Calculated properties

compound; case; functional; remark; result
methylated amorphous SiO2 (a model of SiOCH), with 2.8 Si-CH3 and 1.4 OH per nm²; "reaction Hthd → thd* + H* (by O-H scission, opening one of the surface's Si-O bonds; Hthd = 2,2,6,6-tetramethyl-3,5-heptanedione (enol)), 1.45 nm² cell"; ωB97M-V//r²SCAN+rVV10; "r2SCAN+rVV10 missed its lab check on barriers; one patch of a glass that a learned potential made; the slab may have a lower form"; "Ea from the adsorbed state 1.45 eV; saddle-point energy relative to the isolated reactants 0.30 eV"
F-terminated Si(100)-(2×1), one F per dimer atom; "etch step (*Ge)SiF3 + HF(g) → *GeH + SiF4(g) (HF breaking the last Si-Ge back bond; once the site has reacted with 2 F2; Ge in place of two of the site's Si neighbours), cell area 1.18 nm²"; RPBE//r²SCAN+rVV10; "r2SCAN+rVV10 missed its lab check on barriers; a barrierless path may exist; a higher saddle may lie on the way; a lower path may exist; other bonds change too; the saddle covers only a later part of the step"; "activation barrier from the start of the path 1.79 eV; ΔETS (relative to the separated reactants) 0.61 eV"